Calculations on a S_O-Be_Ga pair in beta-gallium oxide (#12) (charge +3, at a 6-fold site of Ga and a 4-fold site of O, C1 but nearly Cs symmetry, local vibrational mode: the 2nd highest of 3, an asymmetric O-S-O stretch) with r²SCAN (remark: its lab check passed, but had no case like this; the structure may be metastable in r2SCAN) yield an isotope shift of the harmonic wavenumber (³⁴S in place of ³²S at the defect's S) of -8.3 cm-1 and an isotope shift of the harmonic wavenumber (¹⁸O in place of ¹⁶O at an O 1.58 Å from the defect's S) of -21.2 cm-1.
Calculations on diffusion of the pair of substitutional S and a vacancy on Al sites along the Σ3 (111)[1-10] symmetric tilt grain boundary in CsCl-type IrAl with RPBE (remark: not checked against measurements) yield a migration barrier (along [1-10]) of 1.07 eV, a migration barrier (along [11-2]) of 1.07 eV, a migration barrier in the easiest direction minus the bulk's of -0.83 eV and a migration barrier in the easiest direction minus the bulk's, plus the segregation energy of -0.74 eV.